| Formula | Functional | Remark | Al interstitial(cy) migration barrier along [10-1-1] [eV] |
|---|---|---|---|
| Al diffusion along the (10-12)[1-210] symmetric tilt grain boundary in hcp Ru | PBEsol | the same calculation in r2SCAN missed its lab check; may depend on the cell's width | 1.67 |